According to rVV10, Sb₆S₃Se₂Te₄ [Cm, monoclinic] (at p = 4.5 GPa) has a lattice constant a of 21.29 Å, a lattice parameter b of 4.092 Å, a c of 9.773 Å, a mass per unit volume of 6.036 g/cm^3, a mean NN distance of 2.825 Å and a shortest Te–neighbor distance in the first coordination shell of 2.950 Å.
According to r2SCAN, Sn₂PbZnP₃Sb [P1, triclinic] (under biaxial strain of -0.5% in the (100) plane) has a lattice constant a of 6.050 Å, a lattice parameter b of 6.158 Å, a c of 6.852 Å, a mass per unit volume of 5.497 g/cm^3, a mean NN distance of 2.535 Å and a shortest Pb–neighbor distance in the first coordination shell of 2.842 Å.
According to r2SCAN, Ga₂In₂AsP₃ [R3m, rhombohedral] (at p = 2 GPa) has a lattice constant a of 3.998 Å, a c of 40.15 Å, a mass per unit volume of 4.813 g/cm^3, a mean NN distance of 2.368 Å, a shortest P–neighbor distance in the first coordination shell of 2.179 Å and a distance from P to its farthest first-shell neighbor of 2.437 Å.
At the HSE06+D3 level, Sb₂Se₂Te [R3̄m, rhombohedral] shows a lattice constant a of 4.079 Å, a c of 29.91 Å, a mass per unit volume of 6.114 g/cm^3, a mean NN distance of 2.853 Å, a shortest Se–neighbor distance in the first coordination shell of 2.786 Å and a distance from Se to its farthest first-shell neighbor of 2.786 Å. Experimentally, Sb2Se2Te (R-3m) has a = 4.12, c = 29.5 Å (hexagonal, single crystal, approximate, end of single-phase solid solution range).